Calculated properties

According to PBEsol ΔSCF on r2SCAN+rVV10 geometries, an F atom (in ClF; bonded to Cl) of reacted ClF3 (split into ClFO (with O from the slab, with no bond to the surface) and 2 × F (on Al)) on amorphous Al2O3 with 7.2 OH per nm² (coverage 0.90 per nm²) (remark: not checked against measurements; one small patch, and a learned potential made the glass; the surface is metastable, as it has a lower form; other products may be lower; less sure, as electrons probably drifted into a level that the hole pulls down) has a core-level F 1s binding-energy shift relative to F bonded to Cl in gaseous ClF3, a mean over 3 such atoms of -2.56 eV.
According to rev-vdW-DF2, the reaction TaF* → Ta* + F* on Al-terminated Al3Ta(110) precovered with 9.3 C per nm² (1.4 nm² cell) (remark: this method missed its lab check on clean surfaces' barriers; the surface itself rearranges; the layer rearranges into a lower form than its reference; the layer has a lower arrangement that the search missed; the barrier may be too high, as the path starts above the reactants' lowest state; the saddle has no imaginary mode on a rigid slab; counts from the reactant's rearranged layer; the top may be too high, as its layer is in a higher form than the reactant's; the search may have missed a lower arrangement of the layer; may include a further rebuilding of the surface; the barrier may be too low, as DFT didn't follow the whole path) has an activation barrier for the back reaction starting from separately adsorbed products of 2.40 eV.
According to r2SCAN+rVV10, a 6-atom Pd cluster on bare ZrN(100) (unreacted with the surface) (remark: this method missed its lab check; the flat form isn't level) has an energy of the heaped or upright form relative to the flat-lying form of -0.04 eV.
At the rev-vdW-DF2//r2SCAN+rVV10 level, the reaction O-H* + B(OMe)3 → O-B(OMe)2* + MeOH (first ligand exchange) on hydroxylated α-cristobalite SiO2(101) (single silanols, 4.9 OH/nm²) (1.63 nm² supercell) (remark: r2SCAN+rVV10 missed its lab check on barriers) shows a reaction barrier with respect to the adsorbed initial state of 0.98 eV, a TS energy relative to isolated reactants of 0.14 eV, a reverse energy barrier from the product state before desorption of 0.86 eV and an overall barrier for reaction and desorption, taken as the largest uphill energy difference from any earlier to any later state of 0.98 eV.
At the ωB97M-V/C-PCM//B3LYP-D4 level, the aqueous-phase Si–N bond cleavage of Si(OSiH3)3–NHSiH3 (silicon oxynitride cluster) by HF2⁻ in the presence of NH4⁺ (explicit solvation by 3 extra waters, 1 molar etchant in preassociated form, associative channel) (remark: this method missed its lab check) shows a ΔG_PC relative to isolated reactants (T = 25 °C) of -24.6 kJ mol⁻¹.
According to r2SCAN+rVV10, a regular aluminum–oxygen bond near the interface of Al2O3 on cation-terminated In0.5Ga0.5As(001) (1.3 Å into the amorphous Al2O3 from interface 1, the upper cation-terminated (001) face of In0.5Ga0.5As against Al2O3, total charge 0, reaction: among the atoms of Al-O + HCl, a step that breaks In-Cl, O-Al, Al-O and O-H and forms As-In, O-H, Al-O and Al-Cl) (remark: one path at one site in one model; an end point may not be fully relaxed; the path dips below its end; not checked against measurements) has a FS energy referenced to the separated reactants, neutral site and gas-phase HCl of 0.60 eV.
According to binary-encounter-Bethe (BEB) theory on G0W0 levels//ωB97X-D3(BJ), gaseous Mg(OH)(hfac) (name: (hexafluoroacetylacetonato)(hydroxo)magnesium) (remark: this method missed its lab check) has a maximum of the total ionization cross section σ_ion(E) for electron collisions of 21.9 Å².
At the r²SCAN level, a Zn atom (neighbours O at 1.99, 2.00 and 2.02 Å; H at 1.55 Å; nearest metal Zn at 2.93 Å; 1.55 Å from the defect) at interstitial H (charge -1; as H on metal; nearest metals Zn at 1.5 Å, Zn at 1.8 Å, Zn at 2.1 Å, Zn at 2.7 Å and Zn at 3.1 Å) in amorphous In-Zn oxide (In:Zn = 1:3) (remark: such values missed their lab check; a learned potential made the glass; usually not the lowest form at this charge) shows a ⁶⁷Zn quadrupole coupling C_Q (eQV_zz/h) of -15.5 MHz and an EFG asymmetry parameter η of 0.64.
According to PBEsol + defect scattering theory, O at an interstitial site neighboring an Al vacancy (O_{i}–V_{Al}) in Al3Ir in P6_3/mmc (Al(4f) vacancy) (remark: not checked against measurements; the lattice has imaginary phonons in one or more functionals; may not be converged with the cell's size; a host atom left its site as it relaxed) has a direction-averaged residual resistivity per atomic percent in the dilute limit of 54.5 μΩ cm per at.%.
At the r²SCAN level, an O atom (bonded to 2 Ga and 1 Zn; 2.72 Å from the defect) at interstitial H (charge -1; as a hydroxyl; nearest metals Zn at 2.4 Å, Ga at 2.4 Å, Ga at 2.6 Å, Ga at 2.8 Å and Zn at 3.1 Å) in amorphous In-Ga-Zn oxide (In:Ga:Zn = 1:3:6) (remark: such values missed their lab check; a learned potential made the glass; metals trap two of the electrons, and in HSE06 such forms are almost never as stable as charge +1) shows a C_Q(¹⁷O) of 4.97 MHz and an EFG asymmetry parameter η of 0.47.
At the r2SCAN on r2SCAN+rVV10 geometries level, the adsorbed product of the step O-H* + O-Hf(NMe2)3* → (O)2Hf(NMe2)2* + HNMe2 (earlier: Hf(NMe2)4 binds at O-H and loses NMe2 as HNMe2) on hydroxylated m-ZrO2(-111) at a bridging OH coverage of 4.5 nm⁻² (adsorbed at a surface density of 0.75 × 10¹⁴ per cm²) (remark: the product may have lower forms) shows a change in vacuum level on adsorption (after minus before) of -0.04 eV.
According to r²SCAN, vanadium replacing Si in TiSi in Pnma has a QTAIM atomic charge q(V) of -0.16 e, a magnetic moment on the V atom of 1.10 μB, a relaxation volume of 4.6 Å³, a shortest vanadium-silicon distance of 2.46 angstrom and a shortest vanadium-titanium distance of 2.50 angstrom.
According to ωB97M-V//r2SCAN+rVV10, the ligand transfer F* + CCl4 → Cl* + CFCl3, which hands Cl to a top Hf atom (originally bonded to 5 F and 3 O) on fluorinated monoclinic HfO2(-111), with 18.3 F per nm² (1.31 nm² cell) (remark: not checked against measurements; other bonds change too; the product has a lower form; the starting site has a lower form; the surface is metastable, as it has a lower form) has an E_rxn, isolated reactants to isolated products of 1.01 eV and a desorption energy of the volatile product of 0.66 eV.
At the r²SCAN level, an O atom (bonded to 3 In and 1 Zn; 3.95 Å from the defect) at interstitial H (charge +1; as a hydroxyl; nearest metals Zn at 2.5 Å, Zn at 2.5 Å, Zn at 2.7 Å, Zn at 2.7 Å and In at 2.8 Å) in amorphous In-Zn oxide (In:Zn = 1:2) (remark: not checked against measurements; a learned potential made the glass; without the cell's charged background, about 0.2 eV higher per unit of positive charge; with the core hole its sign may differ) shows an initial-state contribution to the O 1s binding energy shift from the average over O atoms in the defect-free film of 0.45 eV and an O 1s BE shift (initial state only, same atom, defective minus pristine) of 0.06 eV.
At the HISS + one-dimensional multiphonon theory with HSE06 coupling level, Hg replacing Mg (Hg_{Mg}) in MgO (total magnetic moment 1 μB for q = +1 and 0 μB for q = 0) (remark: from an extrapolated curve; other routes probably dominate; such values missed their lab check badly, and real capture can be far faster) shows a hole capture cross section by direct multiphonon emission at 300 K for the defect in charge state 0 of 2.1e-18 cm².
At the r²SCAN level, a Si dangling bond (backed by three Si) with Al in place of the Si near the interface of SiO2 on Si0.75Ge0.25(001) strained to Si (0.8 Å into the Si0.75Ge0.25 from interface 2) (remark: one site in one model; not checked against measurements) shows a passivation reaction energy (negative if exothermic) exchanging atoms with fcc Al and Si (Fermi level at mid-gap of Si0.75Ge0.25) of -0.17 eV.